Calculated properties

1. Y2TeS2 (Immm): hybrid DFT (HSE06) theoretical least direct gap 2.89 eV
2. RbLaO2 (P63/mmc): hybrid DFT (HSE06) theoretical least direct gap 5.03 eV
3. WSiO5 (P321): hybrid DFT (HSE06) theoretical least direct gap 3.69 eV
4. ThNH (P42/mmc): hybrid DFT (HSE06) theoretical least direct gap 2.37 eV